DFT results

Ag2FeSbO6 in P21/c was studied in r2SCAN+U, where its energy above hull (E_hull) equals 135 meV per atom, its ρ equals 7.03 g cm⁻³ and its formation energy per atom including spin-orbit coupling equals -0.970 eV/atom.
Within r2SCAN meta-GGA, Na7O6Pa in R3, No. 146 is found to have an energy above hull (E_hull) of 62 meV per atom, an atomisation energy per atom of 4.33 eV/atom, a ρ of 4.05 g cm⁻³ and a formation energy per atom including spin-orbit coupling of -2.128 eV/atom.